Calculated properties

crystal, symmetry, theory, remark, E_form [eV atom⁻¹]
ordered AgAl0.5Ga0.5SeTe, "C2, no. 5", LDA, doubtful: it includes the strain energy of another functional's geometry, -0.3